Computed values

With HSE06 hybrid DFT, we obtain for B-V$_{2}$O$_{5}$ an optical permittivity ε$_{opt}$ of 6.84, an index of refraction (n) of 2.62, an optical birefringence of 0.695, a sub-bandgap reflectance of 0.200 and an optical polarizability of 11.3 Å³ per formula unit. In experiments on V2O5 (Pmmn), the electronic permittivity is 4 and the refractive index is 2.42.
With r2SCAN+SOC, we obtain for Hf2ZrNi4Bi4 (I-42m) (remark: The undoped crystal's own electrons and holes change the coefficient by 10 μV/K or more up to 10¹⁸ per cm³ at 600 K and up to 10²⁰ at 900 K, and the second set's often at heavier doping and lower temperature too. Those values, of which some even have their sign reversed, hang on the gap, and on giving electrons and holes the same relaxation time. HSE06 gives these bands a gap of 0.63 eV) an intrinsic thermopower at room temperature with a scattering rate proportional to the density of states of -198 μV/K, an intrinsic thermopower at 600 K with a scattering rate proportional to the density of states of -184 μV/K and an intrinsic thermopower at 900 K with a scattering rate proportional to the density of states of -187 μV/K.
With r2SCAN+rVV10 and r2SCAN, we obtain for MgCdSeS (R3m) a maximum longitudinal piezoelectric stress coefficient of 0.34 C m⁻², a longitudinal d$_{max}$ of 6.4 pC/N, a largest shear component of the piezoelectric strain tensor of 10.8 pC/N, an absolute value of the hydrostatic piezoelectric charge coefficient of 0.0 pC/N, a piezoelectric voltage constant g$_{33}$ maximized over crystal orientation of 89.3 mV m/N and a largest squared thickness coupling factor of 1.8 %.
With r2SCAN meta-GGA, we obtain for Bi$_{2}$ZnO$_{4}$ (C2/m) a formation energy from the elements of -1.3 eV/atom.
With r2SCAN+U, we obtain for elpasolite (NH$_{4}$)$_{2}$NaCrF$_{6}$ a computed direct band gap of 4.16 eV.
Calculations on Ca4Bi2O9 (P-3c1) with r2SCAN meta-GGA yield a one-dimensional r.m.s. amplitude of vibration of calcium atoms at 298 K of 0.080 angstrom, a one-dimensional r.m.s. amplitude of vibration of bismuth atoms at 298 K of 0.065 angstrom and a one-dimensional r.m.s. amplitude of vibration of oxygen atoms at 298 K of 0.087 angstrom.
With r2SCAN meta-GGA, we obtain for tetragonal YOF (remark: without LO-TO splitting) a top zone-centre optical mode of 548 cm⁻¹.
With r2SCAN meta-GGA, we obtain for monoclinic AlNbO$_{4}$ a phonon free energy at 50 K of 80 meV/atom, a phonon free energy at 100 K of 79 meV/atom, a phonon free energy at 200 K of 73 meV/atom, a phonon free energy at 298 K of 61 meV/atom, a phonon free energy at 600 K of -11 meV/atom and a phonon free energy at 1000 K of -159 meV/atom.